Simulation summary

1T-TiS2 [P-3m1], neutral Ti interstitial, under +1.5% of biaxial strain in the (0001) plane, 27-atom cell, S-rich by DFT (LDA) (remark: doubtful: it includes the strain energy of another functional's geometry) -> E_f 0.97 eV
PbHCl [P63/mmc], neutral H vacancy, 24-atom cell, from the pure elements by DFT-r2SCAN (remark: doubtful: it includes the strain energy of another functional's geometry) -> E_f -0.19 eV
orthorhombic TiTaSi4 [Amm2], neutral V_Si (site 3 of 4), 30-atom cell, from the pure elements by DFT-r2SCAN -> E_f 0.11 eV
orthorhombic Mg2Cd3Hg3Se8 [P222], neutral Se_i, 32-atom cell, from the pure elements by PET-OMat-S (machine-learned potential) -> E_f 1.21 eV
hexagonal TiSiC2 [P63mc], neutral H_i, 32-atom cell, from the pure elements by DFT-PBE -> E_f 0.59 eV
monoclinic SnGe2SiO8 [P2], neutral V_O (next to 1 Ge, 1 Si and 1 Sn), 24-atom cell, from the pure elements by DFT-PBEsol -> E_f 4.04 eV
trigonal Mg3H4O5 [P-3m1], neutral V_H (site 2 of 2), 48-atom cell, from the pure elements by rev-vdW-DF2 -> E_f 2.85 eV
monoclinic PtPdTe4 [P21/c], neutral Pd_Pt, 24-atom cell, from the pure elements by rev-vdW-DF2 (remark: doubtful) -> E_f -0.12 eV
Zn2SSe [R3m], neutral Se vacancy, 28-atom cell, from the pure elements by DFT-PBE (remark: doubtful: it includes the strain energy of another functional's geometry) -> E_f 2.49 eV
PbGe [F-43m], neutral Ge vacancy, 32-atom cell, Ge-rich by DFT (LDA) -> E_f 1.00 eV
tetragonal NiAl2 [I4/mmm], neutral C_i, 27-atom cell, Ni-rich by DFT-PBE (remark: doubtful: it includes the strain energy of another functional's geometry) -> E_f 3.60 eV
orthorhombic GaAl2N3 [Cmc21], neutral Ga_Al (site 2 of 2), 48-atom cell, from the pure elements by optB88-vdW (remark: doubtful: it includes the strain energy of another functional's geometry) -> E_f 2.24 eV
rhombohedral TaWB2 [R-3m], neutral V_W, 28-atom cell, from the pure elements by PET-MAD-S 1.6 (machine-learned potential) -> E_f 4.38 eV
ScAl2N3 [P-3m1], neutral H interstitial, 36-atom cell, from the pure elements by PET-OMat-S (machine-learned potential) -> E_f 1.45 eV
nevskite (BiSe), neutral V_Bi (site 3 of 3), 36-atom cell, Bi-rich by PBE+D3(BJ) -> E_f 2.33 eV
orthorhombic GeSi2N4 [Imma], neutral Si_N (next to 1 Ge and 3 Si), 28-atom cell, from the pure elements by DFT (LDA) (remark: doubtful: it includes the strain energy of another functional's geometry) -> E_f 8.29 eV
cubic LiCoSc2 [Fm-3m], neutral V_Sc, 32-atom cell, from the pure elements by DFT-r2SCAN -> E_f 2.20 eV
CGeSi14 [P-4m2], neutral Li interstitial, 32-atom cell, from the pure elements by SCAN (remark: doubtful: it includes the strain energy of another functional's geometry) -> E_f 0.31 eV
tetragonal ordered Si0.5Ge2.5N4 [I-4], neutral Si_Ge (site 1 of 2), 28-atom cell, from the pure elements by PBE+D3 (remark: doubtful: it includes the strain energy of another functional's geometry) -> E_f -2.63 eV
triclinic Bi4InSbTe9 [P1], neutral V_Te (site 4 of 9), 30-atom cell, from the pure elements by PBE+D3(BJ) -> E_f 1.48 eV
monoclinic TaNbO5 [Pm], neutral V_Ta, 28-atom cell, from the pure elements by PET-OMat-S (machine-learned potential) -> E_f 16.80 eV
orthorhombic HfTi2NbN4 [Pmm2], neutral V_Nb, 32-atom cell, from the pure elements by DFT-PBE (remark: doubtful) -> E_f 1.14 eV
trigonal ScInAlN3 [P3m1], neutral H_i, 24-atom cell, from the pure elements by DFT-r2SCAN (remark: doubtful: it includes the strain energy of another functional's geometry) -> E_f 2.11 eV
trigonal Ga3AlN2As2 [P3m1], neutral V_As (next to 3 Al and 1 Ga), 32-atom cell, from the pure elements by vdW-DF-C09 (remark: doubtful: it includes the strain energy of another functional's geometry) -> E_f 1.76 eV